Crystal & Space group & Case & Method & Remark & Result \\
\hline
Si(NH$_2$)$_3$(N(CH$_3$)$_2$) + HF → CH$_3$(NHCH$_3$) + SiF(NH$_2$)$_3$ (in water) & - & purely implicit solvation in pure water, undissociated molecules at 1 M & ωB97M-V/SMD//B3LYP-D4 & checked against only a few measurements; the continuum hydrates HF too weakly & reaction free energy at 25 °C -114.5 kJ mol⁻¹; electronic reaction energy -106.5 kJ mol⁻¹ \\
indium gallium zinc oxide & R3m & K substituting for Ga (K$_\text{Ga}$), best-case growth conditions for incorporation, μ_K = -2.23 eV and μ_Ga = -3.76 eV with the elemental standard states as zero & r²SCAN with HSE06 band edges & not converged with the cell's size; not checked against measurements & formation energy (charge -2, Fermi level at VBM) 8.01 eV \\
glassy AlN & - & reaction Al-N + NH3 → Al-NH2 + H-N of one molecule with one Al-N bond, at one 1.86 Å bond chosen for a low-lying TS, where the attacked Al has 4 N neighbors and the leaving N has 4 Al, at 86°, 107° and 162° to the bond & r²SCAN+rVV10 & a learned potential made the glass; other bonds change too & ΔE$_{ZPE}$ (free gas + empty glass → pre-reactive complex) 0.12 eV \\
cobalt disilicide & Fm-3m & unsupported (111) film with a thickness of 3.07 nm, made, 30-atomic-layer slab, Si-terminated on both sides, unrelaxed spacing of 0.77 Å to the subsurface Co layer, ordered F adlayer of 8.2 atoms/nm² on the top surface & DFT (r2SCAN) & - & DOS at E$_F$ per conductor atom 0.355 states/(eV atom) \\
amorphous In-Ga-Zn oxide (In:Ga:Zn = 4:1:1) & - & In atom (bonded to 4 O at 2.03 to 2.08 Å), defect-free, quenched sample 1 & LAK on r²SCAN geometries & such values missed their lab check, which had only other elements; a learned potential made the glass & ¹¹⁵In quadrupolar coupling constant C_Q 125 MHz \\
clean Pt(111) & - & HfCl4 adsorbed on a full inhibitor layer of trimethoxy(propyl)silane (bound by Si(nPr)(OMe)3 → SiC6H15O3* + ½ H2; 1.8 per nm²), less one molecule per cell,, slab cell with a surface area of 1.67 nm² & optB88-vdW//r²SCAN+rVV10 & not checked against measurements & molecular adsorption energy (negative if bound) -2.26 eV \\
Cu substituting for Ga in free-standing monolayer GaS & - & - & hybrid DFT (HSE06) & a lower bound, as the guest's own compounds aren't counted; not checked against measurements & neutral dopant formation energy in Ga-rich conditions with fcc Cu as the dopant reference 1.84 eV; neutral dopant formation energy in S-rich conditions with fcc Cu as the dopant reference 0.29 eV \\
Ru_i in amorphous LaAlO$_3$ & - & net charge +2, Fermi energy at midgap, cell average over ground-state sites & PBEsol on r²SCAN geometries & not checked against measurements; a learned potential made the glass & E$_{sol}$ (ref. bulk Ru) 3.20 eV; insertion energy relative to an isolated Ru atom -4.57 eV \\